First-principles data

Calculations on Nb₂Pd₄InGa [Pmmm] (+6.75% shear deformation between [001] and [100]) with DFT-HSE06 yield a near-Fermi-level density of states (DOS, window half-width ≈ 0.2 eV) of 0.505 states/eV per atom, an energy difference ΔE with respect to the unstrained lattice of 21.19 meV atom⁻¹ and a tangential stress of 6.270 GPa.
With TASK, we obtain for Pd₃Au₃In₂ [Pmmm] (-1% axial strain in the [001] direction) (remark: doubtful: the k-mesh, or the interpolation on it, may be too coarse) a near-Fermi-level density of states (DOS, window half-width ≈ 0.2 eV) of 0.342 states/eV per atom.